zinc at a Σ7 (0001) twist boundary in hexagonal close-packed ruthenium, 0.75 solute atoms/nm²
functional: RPBE
remark: the same calculation in r2SCAN missed its lab check
segregation energy at the most favorable segregation site, referenced to the lowest-energy bulk Ru site (negative means segregation is favorable): -0.62 eV